Within hybrid DFT (HSE06), orthorhombic LiTe2Yb (space group Imma) is found to have a calculated density of 6.604 g/cm^3, a mean nearest-neighbor separation of 2.989 Å, a lattice parameter a of 8.485 Å, a lattice parameter b of 12.15 Å and a c of 8.488 Å.
hexagonal C2SnV4Zn (space group P-6m2) was studied in DFT (r2SCAN), where its calculated density equals 6.765 g/cm^3, its mean nearest-neighbor separation equals 2.215 Å, its lattice parameter a equals 2.999 Å, its c equals 12.98 Å and its mean V-site bond distance (CN = 3) equals 2.027 Å.